| Crystal | Case | Method | Remark | d_Si-O [Å] | d_min(Si–C) [Å] | Si-C bond length (max) [Å] | Adsorbate–substrate bond distance d(Si–O) [Å] | Perpendicular height above the outermost heavy atom of the adsorbate-free substrate [Å] |
|---|---|---|---|---|---|---|---|---|
| OH-terminated α-cristobalite SiO2(101) bearing 4.9 single Si–OH groups per square nanometer | Si atom (in C2H7O2Si; bonded to O and 2 C, and to O of the surface) of the adsorbed product of the step O-SiMe2(NMe2)* + H2O2 → O-SiMe2(OOH)* + HNMe2 (earlier: SiMe2(NMe2)2 binds at O-H and loses NMe2 as HNMe2), adsorbate coverage of 0.61 per nm² | r²SCAN+rVV10 | the product may have lower forms | 1.67 | 1.84 | 1.85 | 1.63 | 1.6 |